r²SCAN predicts that PdHfSb (Pnma) has a CIE L* of 74, a redness (a*) of 1, a yellowness (b*) of 2 and a chroma (C*_ab) of 2. r²SCAN predicts that Zr4N3 (I4/mmm) has a C11 of 301 GPa, a C12 of 231 GPa, a C13 of 130 GPa, a C33 of 372 GPa, a C44 of 125 GPa and a C66 of 72.2 GPa. r²SCAN + spin-orbit coupling gives Fr5AgSb2 (R-3m) an electronic band gap at the r2SCAN+SOC level of 0.76 eV. r²SCAN+rVV10 gives PdSnSe4 (P2/m) a Pd–Se nearest-neighbor distance of 2.53 Å and a Sn–Se nearest-neighbor distance of 2.67 Å. r²SCAN predicts that NiTi3 (Cmcm) has a reflectivity for light of wavelength 450 nm of 55 %, a reflectivity for light of wavelength 550 nm of 52 %, a reflectivity for light of wavelength 633 nm of 56 % and a reflectivity for light of wavelength 650 nm of 57 %. r²SCAN predicts that Ga2Pt2YLi (P-3m1) has a number of electrons in occupied 4p states per Ga atom of 2.3 and an E_F-referenced center of mass of the occupied Ga 4p partial DOS of -3.30 eV. HSE06 gives TiO2(H) a computed energy gap of 4.2 eV. As measured, TiO2 (phase not stated) has a band gap of 3.2 eV (bulk). r²SCAN predicts that Al3ZnZr3 (C2/m) has an imaginary part of the interband dielectric function at 0.5 eV of 35, an imaginary part of the interband dielectric function at 0.75 eV of 28, an imaginary part of the interband dielectric function at 1 eV of 23, an imaginary part of the interband dielectric function at 1.25 eV of 19, an imaginary part of the interband dielectric function at 1.5 eV of 17 and an imaginary part of the interband dielectric function at 2 eV of 16.